{"compound": "InAs/GaInAs2 heterostructure with a cation-first interface and +0.25% strain in GaInAs2", "method": "VASP (LAK)", "remark": "positive if it keeps its carrier in the second material", "valence band offset (VBO) [eV]": -0.110, "conduction-band discontinuity ΔEC [eV]": -0.0436}
{"compound": "AlIn3PAs3/AlGaAsSb heterostructure with a cation-first interface and +1.2% strain in AlGaAsSb", "method": "HSE06 with PBE spin-orbit shift and PBE potential alignment", "remark": "positive if it keeps its carrier in the second material", "valence band offset (VBO) [eV]": 0.451, "conduction-band discontinuity ΔEC [eV]": -0.161}
{"compound": "In4PAs3/AlGa3As4 heterostructure with a cation-first interface and +0.5% strain in AlGa3As4", "method": "Our DFT code (LDA)", "remark": "positive if it keeps its carrier in the second material", "valence band offset (VBO) [eV]": -0.351, "conduction-band discontinuity ΔEC [eV]": -0.532}
{"compound": "MgZnSe2/GaAs heterostructure with a cation-first interface and +0% strain in GaAs", "method": "VASP (LAK)", "remark": "positive if it keeps its carrier in the second material", "valence band offset (VBO) [eV]": 1.66, "conduction-band discontinuity ΔEC [eV]": -0.241}
{"compound": "GaIn3P4/GaAs heterostructure with a cation-first interface and −0.9% strain in GaAs", "method": "HSE06 with PBE spin-orbit shift and PBE potential alignment", "remark": "positive if it keeps its carrier in the second material", "valence band offset (VBO) [eV]": 0.340, "conduction-band discontinuity ΔEC [eV]": 0.0172}
{"compound": "GaP with its cation plane in contact with +1% strained silicon", "method": "Our DFT code (r²SCAN)", "remark": "positive if it keeps its carrier in the second material", "valence band offset (VBO) [eV]": 0.737, "conduction-band discontinuity ΔEC [eV]": 0.348}
{"compound": "CdS on Ga3InAs4 at +1% strain, anion first", "method": "VASP (LAK)", "remark": "positive if it keeps its carrier in the second material", "valence band offset (VBO) [eV]": 1.00, "conduction-band discontinuity ΔEC [eV]": 0.140}
{"compound": "MgCd3S3Te on GaIn3As4 at −1.15% strain, cation first", "method": "HSE06 with PBE spin-orbit shift and PBE potential alignment", "remark": "positive if it keeps its carrier in the second material", "valence band offset (VBO) [eV]": 1.48, "conduction-band discontinuity ΔEC [eV]": -0.0504}
{"compound": "AlGaAs2/GaAs heterostructure with a cation-first interface and −1.2% strain in GaAs", "method": "HSE06 with PBE spin-orbit shift and PBE potential alignment", "remark": "positive if it keeps its carrier in the second material", "valence band offset (VBO) [eV]": 0.292, "conduction-band discontinuity ΔEC [eV]": 0.134}